Simulation summary

MgCrV(PO4)2F2 (P1)
functional: r²SCAN+U
conduction-band effective mass: 4.90 mₑ

KNaNb2O6 (Pm)
functional: HSE06
theoretical direct band gap: 3.75 eV
theoretical band gap with SOC: 3.35 eV

NiRhZnAl (F-43m)
functional: r²SCAN
volume per atom: 13 A^3/atom

CaSeO₄ (Cmce, #64)
functional: r²SCAN
electron m* (∥ c): 0.53 mₑ
electron effective mass me* along the a direction: 0.58 mₑ
me*[010]: 0.67 mₑ